| formula | space group | theory | magnetization M [Bohr magnetons per atom] |
|---|---|---|---|
| monoclinic Cd1 Cl4 Ni1 | C2/m | r²SCAN+rVV10 | 0.33 |